Simulation summary

LiNbO3-type ZnGeO3 (space group R3c) was studied in HSE06@PBE, where its calculated smallest direct gap equals 3.586 eV.